First-principles data

clean Cu(111), ordered monolayer of the carboxylic acid C12H24O2 (R-COOH → RCOO* + ½ H2, R = undecyl) by BEEF-vdW on rev-vdW-DF2 geometries (remark: not checked against measurements; a small difference, which magnifies errors) → grafting energy per additional molecule between grafting densities of 3.64 and 4.55 nm⁻² (negative = favourable) -1.0 eV, grafting energy per additional molecule between grafting densities of 4.55 and 5.21 nm⁻² (negative = favourable) -0.3 eV
clean (0001) facet of α-phase Al2O3, ordered monolayer of the sulfonic acid C10H5F17O3S (R-SO3H → RSO3* + H*, R = 1H,1H,2H,2H-perfluorodecyl, H* on a surface anion) by optB88-vdW on rev-vdW-DF2 geometries (remark: not checked against measurements; a small difference, which magnifies errors) → grafting energy per additional molecule between grafting densities of 2.56 and 3.41 nm⁻² (negative = favourable) -4.0 eV
clean W(110), inhibitor layer of trimethylamine (bound by NMe3 → C3H8N* + ½ H2), 1.48 nm² surface unit cell by RPBE//r2SCAN+rVV10 (remark: r2SCAN+rVV10 missed its lab check on layers' densities and losses; its electronic state is in doubt) → differential reaction energy per molecule between coverages of 1.3 and 2 nm⁻² 0.26 eV, differential reaction energy per molecule between coverages of 2 and 2.7 nm⁻² 0.30 eV, differential reaction energy per molecule between coverages of 2.7 and 3.4 nm⁻² 1.41 eV, differential reaction energy per molecule between coverages of 3.4 and 4 nm⁻² 1.87 eV
amorphous SiO2 surface bearing 4.1 OH groups per nm², inhibitor layer of acetylacetone (enol) (bound by Hacac → C5H7O2* + H*, opening a bond of the surface), 1.45 nm² surface unit cell by optB88-vdW//r2SCAN+rVV10 (remark: r2SCAN+rVV10 missed its lab check on layers' densities and losses; one more molecule would fit; one patch of a glass that a learned potential made; the slab has a lower form; this layer may not form) → differential reaction energy per molecule between coverages of 0 and 0.7 nm⁻² -1.19 eV, differential reaction energy per molecule between coverages of 0.7 and 1.4 nm⁻² -0.71 eV
clean Mo(110), inhibitor layer of pyrrole (bound by pyrrole → C4H4N* + ½ H2), 1.54 nm² surface unit cell by RPBE//r2SCAN+rVV10 (remark: r2SCAN+rVV10 missed its lab check on layers' densities and losses; the full layer is unfavourable at 200 °C and 100 Pa) → differential reaction energy per molecule between coverages of 3.9 and 4.6 nm⁻² 1.48 eV, differential reaction energy per molecule between coverages of 4.6 and 5.2 nm⁻² 1.24 eV
bare Ru(0001), ordered monolayer of the carboxylic acid C13H23F3O2 (R-COOH → RCOO* + ½ H2, R = 12,12,12-trifluorododecyl) by r2SCAN+rVV10 on rev-vdW-DF2 geometries (remark: not checked against measurements; a small difference, which magnifies errors) → grafting energy per additional molecule between grafting densities of 3.17 and 3.97 nm⁻² (negative = favourable) -2.5 eV, grafting energy per additional molecule between grafting densities of 3.97 and 4.54 nm⁻² (negative = favourable) -3.2 eV
bare TiN(100), inhibitor layer of dichlorodimethylsilane (bound by SiMe2Cl2 → SiC2H6Cl* + Cl*), 1.78 nm² cell by optB88-vdW//r2SCAN+rVV10 (remark: r2SCAN+rVV10 missed its lab check on layers' densities and losses; its electronic state is in doubt) → differential reaction energy per molecule between coverages of 0 and 0.6 nm⁻² -1.56 eV, differential reaction energy per molecule between coverages of 0.6 and 1.1 nm⁻² -1.65 eV, differential reaction energy per molecule between coverages of 1.1 and 1.7 nm⁻² -1.61 eV, differential reaction energy per molecule between coverages of 1.7 and 2.2 nm⁻² -0.61 eV
amorphous HfO2 with 6.7 OH per nm², inhibitor layer of butanethiol (bound by BuSH + OH* → C4H9S* + H2O), 1.19 nm² cell by r2SCAN+rVV10 (remark: this method missed its lab check on layers' densities and losses; one patch of a glass that a learned potential made) → differential reaction energy per molecule between coverages of 0 and 0.8 nm⁻² -0.20 eV, differential reaction energy per molecule between coverages of 0.8 and 1.7 nm⁻² -0.12 eV, differential reaction energy per molecule between coverages of 1.7 and 2.5 nm⁻² -0.07 eV, differential reaction energy per molecule between coverages of 2.5 and 3.3 nm⁻² -0.09 eV, differential reaction energy per molecule between coverages of 3.3 and 4.2 nm⁻² 0.57 eV
β-Si3N4(0001) with 6.0 OH and 6.0 NH per nm², ordered monolayer of the silanetriol C18H40O3Si (O-H* + R-Si(OH)3 → O-Si(OH)2R* + H2O, R = octadecyl) by optB88-vdW on rev-vdW-DF2 geometries (remark: not checked against measurements; the silanes aren't cross-linked; a small difference, which magnifies errors) → grafting energy per additional molecule between grafting densities of 2.00 and 4.00 nm⁻² (negative = favourable) -2.2 eV